Simulation summary

Within r2SCAN meta-GGA, MgPt₅Ag₂ in I4/mmm is found to have an ωp of 4.44 eV, a square root of the mean-square Fermi velocity of 3.77 ×10⁵ m/s, a ρλ of 12.6 ×10⁻¹⁶ Ω m², a lowest Drude plasma frequency of 3.32 eV, a maximum plasma energy ħω_p of 4.91 eV and a product of resistivity and electron mean free path along the most favourable axis of 9.75 ×10⁻¹⁶ Ω m².
Pd2AgAu in Imma was studied in r2SCAN meta-GGA, where its ωp equals 5.56 eV, its square root of the mean-square Fermi velocity equals 6.29 ×10⁵ m/s, its ρλ equals 11.4 ×10⁻¹⁶ Ω m², its lowest Drude plasma frequency equals 5.43 eV, its maximum plasma energy ħω_p equals 5.64 eV and its product of resistivity and electron mean free path along the most favourable axis equals 10.6 ×10⁻¹⁶ Ω m².
La₂Ga₃Si in Fmmm was studied in r2SCAN meta-GGA, where its ωp equals 3.42 eV, its square root of the mean-square Fermi velocity equals 5.37 ×10⁵ m/s, its ρλ equals 23.3 ×10⁻¹⁶ Ω m², its lowest Drude plasma frequency equals 3.03 eV, its maximum plasma energy ħω_p equals 3.61 eV and its product of resistivity and electron mean free path along the most favourable axis equals 21.0 ×10⁻¹⁶ Ω m².
Ce₂Ir₇ in R3̄m was studied in r2SCAN meta-GGA, where its ωp equals 2.09 eV, its square root of the mean-square Fermi velocity equals 1.83 ×10⁵ m/s, its ρλ equals 22.6 ×10⁻¹⁶ Ω m², its lowest Drude plasma frequency equals 2.01 eV, its maximum plasma energy ħω_p equals 2.13 eV and its product of resistivity and electron mean free path along the most favourable axis equals 21.8 ×10⁻¹⁶ Ω m².
Ag₅Sb in C2/m was studied in r2SCAN meta-GGA, where its ωp equals 5.92 eV, its square root of the mean-square Fermi velocity equals 9.07 ×10⁵ m/s, its ρλ equals 13.7 ×10⁻¹⁶ Ω m², its lowest Drude plasma frequency equals 5.08 eV, its maximum plasma energy ħω_p equals 6.80 eV and its product of resistivity and electron mean free path along the most favourable axis equals 10.9 ×10⁻¹⁶ Ω m².
Within r2SCAN meta-GGA, Sc3TiAs4 in Cmmm is found to have an ωp of 3.62 eV, a square root of the mean-square Fermi velocity of 5.59 ×10⁵ m/s, a ρλ of 21.4 ×10⁻¹⁶ Ω m², a lowest Drude plasma frequency of 3.43 eV, a maximum plasma energy ħω_p of 3.73 eV and a product of resistivity and electron mean free path along the most favourable axis of 20.4 ×10⁻¹⁶ Ω m².
Nb2CS2 in R-3m was studied in r2SCAN+rVV10, where its ωp equals 3.95 eV, its square root of the mean-square Fermi velocity equals 5.58 ×10⁵ m/s, its ρλ equals 19.0 ×10⁻¹⁶ Ω m², its lowest Drude plasma frequency equals 1.78 eV, its maximum plasma energy ħω_p equals 4.68 eV and its product of resistivity and electron mean free path along the most favourable axis equals 13.7 ×10⁻¹⁶ Ω m².
Within r2SCAN meta-GGA, Y₅AuZn₄ in P4/mmm is found to have an ωp of 3.66 eV, a square root of the mean-square Fermi velocity of 3.76 ×10⁵ m/s, a ρλ of 15.1 ×10⁻¹⁶ Ω m², a lowest Drude plasma frequency of 3.09 eV, a maximum plasma energy ħω_p of 3.92 eV and a product of resistivity and electron mean free path along the most favourable axis of 13.5 ×10⁻¹⁶ Ω m².
Within r2SCAN meta-GGA, Ca2PtCu in Amm2 is found to have an ωp of 4.14 eV, a square root of the mean-square Fermi velocity of 6.74 ×10⁵ m/s, a ρλ of 20.1 ×10⁻¹⁶ Ω m², a lowest Drude plasma frequency of 3.18 eV, a maximum plasma energy ħω_p of 5.11 eV and a product of resistivity and electron mean free path along the most favourable axis of 13.6 ×10⁻¹⁶ Ω m².
Within r2SCAN meta-GGA, Ba₂Mg₄ZnGa₃ in P4̄m2 is found to have an ωp of 3.97 eV, a square root of the mean-square Fermi velocity of 4.81 ×10⁵ m/s, a ρλ of 16.7 ×10⁻¹⁶ Ω m², a lowest Drude plasma frequency of 3.42 eV, a maximum plasma energy ħω_p of 4.21 eV and a product of resistivity and electron mean free path along the most favourable axis of 14.5 ×10⁻¹⁶ Ω m².
FeRh₃Al₄ in P4/mmm was studied in r2SCAN meta-GGA, where its ωp equals 3.87 eV, its square root of the mean-square Fermi velocity equals 7.25 ×10⁵ m/s, its ρλ equals 25.7 ×10⁻¹⁶ Ω m², its lowest Drude plasma frequency equals 3.82 eV, its maximum plasma energy ħω_p equals 3.89 eV and its product of resistivity and electron mean free path along the most favourable axis equals 24.0 ×10⁻¹⁶ Ω m².
La3SnC in P-1 was studied in r2SCAN meta-GGA, where its ωp equals 2.07 eV, its square root of the mean-square Fermi velocity equals 2.72 ×10⁵ m/s, its ρλ equals 33.6 ×10⁻¹⁶ Ω m², its lowest Drude plasma frequency equals 1.60 eV, its maximum plasma energy ħω_p equals 2.54 eV and its product of resistivity and electron mean free path along the most favourable axis equals 24.1 ×10⁻¹⁶ Ω m².